Calculated properties

the reaction SiH2I2* → SiH2I* + I* on Si-terminated NbSi2(10-12) precovered with 16.3 F per nm², 1.53 nm² cell | r²SCAN+rVV10//rev-vdW-DF2 (remark: the same calculation in rev-vdW-DF2 missed its lab check on clean surfaces' barriers; the layer has a lower arrangement that the search missed; the surface itself rearranges; the layer rearranges into a higher form than its reference, and a lower one may exist; may include a further rebuilding of the surface; only an estimate, as no saddle converged; it binds differently on the clean surface) | E<sub>TS</sub>(covered) − E<sub>TS</sub>(clean), both relative to the gas phase 3.59 eV
O-deficient, Y-doped monoclinic HfO<sub>2</sub> (P21/c), 6.25% of cation sites holding Y and 1.56% of O sites empty for charge neutrality, clamped to the polar phase's (111) plane at +1% biaxial strain, in its own lowest orientation, one quasi-random Hf30Y2O63 cell | HSE06 on r²SCAN+rVV10 geometries (remark: not checked against measurements) | highest occupied level relative to that of the polar Pca2_1 film, aligned at the anions -0.18 eV | CBO with respect to the polar Pca21 film, aligned at the anions -0.14 eV
orthorhombic Si<sub>2</sub>N<sub>2</sub>O [Cmc2<sub>1</sub>, No. 36], F<sub>O</sub> defect, net spin 0 μB at charge +1 and 1 μB at charge 0 | r²SCAN + one-dimensional multiphonon theory with HSE06 coupling (remark: one charge is never the lowest (negative U); one vibration describes it poorly; from an extrapolated curve; other routes probably dominate; such values missed their lab check badly, and real capture can be far faster) | direct MPE electron capture cross section at 300 K (initial charge +1) 1.6e-16 cm²
4H-SiC, F<sub>C</sub>–Sc<sub>Si</sub> complex, 4H polytype, charge +1, spin 1/2, on the hexagonal site of C and the quasi-cubic site of Si, about Cs symmetry, nucleus: Si with 3 C at 1.85 to 1.86 Å, with the most spin | DD-PBE0 on HSE06 geometries (remark: the isotropic part lacks core polarization) | ²⁹Si Fermi contact term -181 MHz | A<sub>dip</sub>(²⁹Si) (A∥ = A<sub>iso</sub> + 2A_dip) -57.7 MHz
amorphous HfAl2O5, one Kr atom, at one cell's lowest site, centred 2.19 Å from the nearest atom of the undisturbed glass, closest contact Kr to O 2.75 Å | r²SCAN on r²SCAN+rVV10 geometries (remark: not checked against measurements; a learned potential made the glass) | insertion energy (from the gas phase, negative when bound) 2.01 eV
a-In<sub>2</sub>O<sub>3</sub>, In atom (bonded to 5 O; to 6 O without the defect; 2.68 Å from the defect) at an O vacancy (charge +2; the missing O was bonded to 4 In; nearest metals In at 2.1 Å, In at 2.3 Å, In at 2.6 Å, In at 2.7 Å and In at 3.3 Å) | r²SCAN (remark: not checked against measurements; a learned potential made the glass; without the cell's charged background, about 0.2 eV higher per unit of positive charge; with the core hole its sign may differ) | initial-state In 1s core-level shift (CLS) from the mean In binding energy in the defect-free film 0.33 eV | In 1s binding energy shift in the initial-state approximation, relative to the same atom without the defect 0.39 eV
amorphous In-Ga-Zn oxide (In:Ga:Zn = 4:1:1), In atom (with a share of the trapped electrons; neighbours O at 2.07, 2.21, 2.21, 2.38 and 2.42 Å; nearest metal Ga at 2.86 Å; 1.81 Å from the defect) at an O vacancy with one H 3.7 Å away (charge -1; as H on metal; the missing O was bonded to 4 In; the metals nearest to the vacant site are Ga at 1.7 Å, In at 1.7 Å, In at 1.8 Å, In at 3.2 Å and Zn at 3.6 Å) | HSE06 on r²SCAN geometries (remark: such values missed their lab check, which had only other elements; a learned potential made the glass; it may ionize in a larger cell; metals trap two of the electrons, and in HSE06 such forms are almost never as stable as charge +1; the sign means little, as η is near 1) | C_Q (e²qQ/h) of ¹¹⁵In -139 MHz | EFG tensor asymmetry 0.92
gaseous MoCl3(PMe3), name: trichloro(trimethylphosphine)molybdenum | binary-encounter-Bethe (BEB) theory on G0W0 levels//ωB97X-D3(BJ) (remark: not checked against measurements; a ground state's spin is unsure) | total ionisation cross section σ<sub>ion</sub> for 8 eV electrons 0.0727 Å² | total ionisation cross section σ<sub>ion</sub> for 10 eV electrons 0.546 Å² | total ionisation cross section σ<sub>ion</sub> for 12 eV electrons 1.73 Å² | total ionisation cross section σ<sub>ion</sub> for 15 eV electrons 5.72 Å² | total ionisation cross section σ<sub>ion</sub> for 20 eV electrons 12.8 Å² | total ionisation cross section σ<sub>ion</sub> for 30 eV electrons 22.1 Å²
reaction Pt(CH2CHCH2)2(g) + SiH3N(CH3)2(g) → PtSi(s) + 2 CH3CHCH2(g) + CH3NCH2(g) + H2(g) | ωB97M(2) with measured sublimation enthalpies and rev-vdW-DF2's formation energy of the solid (remark: the same calculation in ωB97M-V missed its lab check) | ΔH<sub>rxn</sub>(298 K) -1.91 eV
gaseous Ru(PhEt)(dmbd), name: (2,3-dimethylbutadiene)(ethylbenzene)ruthenium | G0W0@ωB97X-D3(BJ)//ωB97X-D3(BJ) (remark: not checked against measurements) | binding energy of occupied level 1 counted down from the HOMO, degenerate levels counted once 6.7 eV | binding energy of occupied level 2 counted down from the HOMO, degenerate levels counted once 7.1 eV | binding energy of occupied level 3 counted down from the HOMO, degenerate levels counted once 7.5 eV | binding energy of occupied level 4 counted down from the HOMO, degenerate levels counted once 7.8 eV | binding energy of occupied level 5 counted down from the HOMO, degenerate levels counted once 8.5 eV | binding energy of occupied level 6 counted down from the HOMO, degenerate levels counted once 9.9 eV
a Ga dangling bond (backed by three N) with added Br near the interface of Si3N4 on the polar faces of GaN, 0.6 Å into the GaN from interface 1, the Ga face, (0001), of GaN against Si3N4 | HISS (remark: one site in one model; the site was built around H, so may be tight; a lower structure may be missing; the passivant also bonds to other atoms; not checked against measurements) | binding energy with respect to atomic Br (positive = exothermic binding), q = 0 → 0 2.22 eV | E<sub>b</sub> vs. free Br atom (E<sub>F</sub> = E<sub>v</sub> + E<sub>g</sub>/2 in GaN, > 0 if bound) 1.13 eV
fourth transition state in the aqueous cleavage of the Si-N bond of SiF3-N(SiH3)2 (a cluster model of silicon nitride) by F⁻, 6 further explicit waters, etchant at 1 mol/L, associative path; at this point: Si-N breaks | ωB97M-V/SMD//B3LYP-D4 | Wiberg bond index of the Si–N bond to the leaving group 0.11 | net atomic charge of the silicon centre from intrinsic atomic orbitals 2.00 e | charge of the departing N atom in the intrinsic atomic orbital basis -1.16 e
monoclinic ZrO<sub>2</sub>, N<sub>O</sub>–Sc<sub>Zr</sub> complex, charge -1, spin 1/2, on the O site with 4 Zr at a mean 2.21 Å, about C1 symmetry, nucleus: Sc with 6 O at 2.03 to 2.26 Å and 1 N at 2.56 Å, part of the defect, 2.56 Å from the atom with the most spin | DD-PBE0 on HSE06 geometries (remark: transition-metal guests' couplings missed their lab check; this charge is never the stable one) | a<sub>iso</sub>(⁴⁵Sc) -1.99 MHz | anisotropic hyperfine constant b of ⁴⁵Sc (A∥ = a + 2b) 5.42 MHz
α-cristobalite SiO2(101) with 4.9 single silanols per nm², band of the O-H stretch of hydrogen-bonded OH bonded to Si (the lower in wavenumber of 2 such; one mode per cell) at the reacting site after the step Hf-O-H* + ZnEt2 → Hf-O-ZnEt* + C2H6 (earlier: HfCl4 binds at O-H and loses Cl as HCl, then H2O replaces the grafted group's Cl with OH, releasing HCl (three times)), 1.6 nm² cell | PBEsol (remark: not checked against measurements; another conformer than in r2SCAN+rVV10; the product may have lower forms) | integrated IR absorption intensity per cell, polarised along the surface normal 480 km/mol
CuAu-I ordered In<sub>0.5</sub>Ga<sub>0.5</sub>As, S<sub>As</sub>–v<sub>In</sub> complex, an ordered alloy, in its lowest form at each charge | HSE06 (remark: not checked against measurements) | V<sub>rel</sub> (q = -2, E<sub>F</sub> = VBM) -27.0 Å^3 | relaxation volume of the defect with charge -2, electron chemical potential at the CBM -60.2 Å^3 | strain derivative of the defect formation energy, dE_f/dε, for biaxial tension in the (001) plane, q = -2, E<sub>F</sub> at the VBM 213 meV/% | lower limit over orientations of the formation energy vs. tensile strain slope, [100] uniaxial stress in the tetragonal setting, charge -2, Fermi energy at the valence band edge 100 meV/% | maximum strain derivative of the defect formation energy over orientations, uniaxial tension along [100] of the tetragonal cell, charge state -2, Fermi level at the VBM 108 meV/%
Ge(111) surface with each topmost Ge atom bonded to one Br atom, etch step (*Ge)2GeBr2 → the surface without it + GeBr2(g) (GeBr2 leaving; once the site has reacted with 1 HBr), 1.25 nm² cell | r²SCAN+rVV10 (remark: includes the strain of a crowded layer; its k-points omit Γ, so the gap may be too wide) | calculated HOMO–LUMO gap of the thin slab before the step, including surface states 1.31 eV | calculated band gap of the thin slab at the transition state, including surface states 0.33 eV
GaN, Li<sub>Ga</sub>–Be<sub>i</sub> complex, charge +1, spin 1/2, about Cs symmetry, nucleus: Ga with 4 N at 1.94 to 1.95 Å, 4.73 Å from the atom with the most spin, mean of 2 alike | PBEsol on HSE06 geometries (remark: the isotropic part lacks core polarization) | isotropic hf interaction constant a of ⁶⁹Ga -9.78 MHz | dipolar hyperfine coupling T(⁶⁹Ga) (A∥ = A<sub>iso</sub> + 2T) 1.94 MHz
amorphous Ta2O5 with 4.7 OH per nm², N atom (in C8H19N2Ta; bonded to 2 C and Ta) of the adsorbed product of the step O-H* + O-Ta(NtBu)(NEt2)2* → (O)2Ta(NtBu)(NEt2)* + HNEt2 (earlier: Ta(NtBu)(NEt2)3 binds at O-H and loses NEt2 as HNEt2), coverage 0.79 per nm² | r²SCAN ΔSCF on r²SCAN+rVV10 geometries (remark: not checked against measurements; one small patch, and a learned potential made the glass; the surface is metastable, as it has a lower form; the product may have lower forms) | core-level N 1s binding-energy shift relative to N bonded to 2 C and Ta in gaseous Ta(NtBu)(NEt2)3 -0.41 eV | initial-state part of the N 1s shift (relative to N bonded to 2 C and Ta in gaseous Ta(NtBu)(NEt2)3) 0.52 eV | final-state (screening) part of the N 1s shift (relative to N bonded to 2 C and Ta in gaseous Ta(NtBu)(NEt2)3) -0.93 eV
SnSSe (Se-Sn-S from the bottom) on ZrS<sub>2</sub> bilayer sliding from AbC AbC to AbC BcA stacking, sites lettered from the bottom, anions in capitals, strained to a common lattice | LDA (remark: not checked against measurements; the LDA lacks long-range dispersion) | E<sub>bind</sub> in the AbC AbC stacking 12.39 meV Å⁻²
the aqueous cleavage of the Si-Sb bond of SiF3-SbH2 (a cluster model of antimony-doped silicon) by HF, 3 further explicit waters, etchant at 1 mol/L, associative path | LC-ωPBE-D3(BJ)/SMD//B3LYP-D4 (remark: this method missed its lab check) | ΔG‡ at 25 °C (maximum rise in G from the reactants or any prior minimum) 56.5 kJ mol⁻¹ | log10 of the Eyring rate constant per bond (s⁻¹) at 25 °C and 1 M etchant 2.9
gaseous Ga(NMe2), name: (dimethylamido)gallium | G0W0@ωB97X-D3(BJ)//ωB97X-D3(BJ) (remark: not checked against measurements) | binding energy of occupied level 8 counted down from the HOMO, degenerate levels counted once 16.0 eV | binding energy of occupied level 9 counted down from the HOMO, degenerate levels counted once 19.9 eV | binding energy of occupied level 10 counted down from the HOMO, degenerate levels counted once 22.8 eV | binding energy of occupied level 11 counted down from the HOMO, degenerate levels counted once 25.6 eV | binding energy of occupied level 12 counted down from the HOMO, degenerate levels counted once 27.3 eV
amorphous Ga-Zn oxide (Ga:Zn = 1:5), Zn atom (neighbours O at 1.92, 1.96, 1.99 and 2.10 Å; nearest metal Zn at 2.77 Å; 4.54 Å from the defect) at an O vacancy with one H 3.4 Å away (charge 0; as H on metal; the missing O was bonded to 1 Ga and 3 Zn; the metals nearest to the vacant site are Ga at 1.6 Å, Zn at 1.9 Å, Zn at 2.4 Å, Zn at 2.5 Å and Zn at 3.3 Å) | r²SCAN (remark: a learned potential made the glass; the structure isn't a minimum in HSE06; this form is never the stable one in HSE06) | s contribution to the local spin moment in the PAW sphere 0.002 electrons | atomic p spin population (PAW sphere) 0.003 electrons | d-orbital spin population in the atom's PAW sphere 0.003 electrons
gas-phase ion-pair formation e⁻ + Pt(CO)3(NMe3) → Pt(CO)3⁻ + NMe3⁺ + e⁻ | PBE0-D3(BJ)//ωB97X-D3(BJ) (remark: not checked against measurements) | reaction threshold energy from thermochemistry at 0 K 6.55 eV
orthorhombic TiSi [Pnma, No. 62], Al<sub>Ti</sub> defect | optB86b-vdW on r²SCAN geometries (remark: not checked against measurements) | solution energy of Al relative to bulk Al and bulk Ti 2.74 eV